Formula  Space group  Theory  Result
La2HfRh4Si3  P-4m2  r²SCAN  volume per atom 18.4 Å^3/atom
MoPtAu  Cmmm  r²SCAN  crystallographic density D<sub>x</sub> 16.95 g/cm^3; average nearest-neighbor distance ⟨d<sub>NN</sub>⟩ 2.762 angstrom; a 3.962 angstrom; lattice constant b 12.22 angstrom; cell length c 3.949 angstrom; mean distance d<sub>avg</sub> of the 12 nearest atoms from the Au site 2.847 angstrom